Calculated properties

crystal	space group	system	method	remark	result
half-Heusler LiAlSn	F4̄3m, No. 216	-	B3LYP	-	calculated minimum vertical band gap 2.115 eV
tetragonal AgZn₂AlO₄	I4̄2m, No. 121	-	TPSS	-	calculated minimum vertical band gap 0.718 eV
Mg5HgS2Te4	P3m1	-	HISS	-	calculated minimum vertical band gap 1.836 eV
La2In2O2Se3S	Pmc21	-	HISS	-	calculated minimum vertical band gap 2.578 eV; hole conductivity effective mass (directional harmonic mean) 1.135 mₑ
monoclinic MgLa₂GeO₆	C2/m, No. 12	-	DD-RSH-CAM	-	calculated minimum vertical band gap 6.770 eV
cubic Cs₃SO₄F	P4̄3m, No. 215	-	DD-RSH-CAM	-	calculated minimum vertical band gap 9.244 eV
monoclinic Pt₃TeS₅	Cm, No. 8	uniaxial strain ε = -3% along [010]	HSE06+D3(BJ)	doubtful: the gap is so narrow that the bands may be crossed or inverted	calculated minimum vertical band gap 0.291 eV
monoclinic K₂ThSnS₄	P2/m, No. 10	-	hybrid DFT (HSE06)	-	calculated minimum vertical band gap 2.263 eV
cubic Mg₂HfO₄	Fd3̄m, No. 227	12 GPa	hybrid DFT (HSE06)	-	calculated minimum vertical band gap 6.712 eV
monoclinic AgBi₃O₆	P2/m, No. 10	fixed CuBi₃O₆ cell	LAK	-	calculated minimum vertical band gap 1.006 eV
tetragonal BeHg₃Te₄	P4̄m2, No. 115	-	hybrid DFT (HSE06)	-	calculated minimum vertical band gap 0.611 eV
rhombohedral Mg₃Hg₂Te₅	R3m, No. 160	-	hybrid DFT (HSE06)	-	calculated minimum vertical band gap 1.183 eV; hole conductivity effective mass (directional harmonic mean) 0.222 mₑ